Calculated properties

reaction AlH2(acac)* → AlH(acac)* + H* on Al/Cu-terminated θ-CuAl2(101), acac: acetylacetonate
functional: rev-vdW-DF2
remark: the surface itself rearranges
aluminum-hydrogen distance in the activated complex (bond being broken): 1.92 Å
TS imaginary mode frequency with a frozen slab (absolute value): 116 cm⁻¹
q$_{ads}$(TS), net Bader charge: -1.20 e
ZPE correction to E$_{a}$,fwd: -0.04 eV

reaction AlH(CH$_{3}$)$_{2}$Cl* + Cu* → Al(CH$_{3}$)$_{2}$Cl* + CuH* on Al/Cu-terminated η2-CuAl(001) (axes b < c < a)
functional: rev-vdW-DF2
remark: the saddle is only one stage's, and another may be higher; DFT didn't follow the whole path
aluminum-hydrogen distance in the activated complex (bond being broken): 1.94 Å
H-Cu bond length in the transition state (forming bond): 1.68 Å
TS imaginary mode frequency with a frozen slab (absolute value): 362 cm⁻¹
q$_{ads}$(TS), net Bader charge: -1.18 e
ZPE correction to E$_{a}$,fwd: -0.06 eV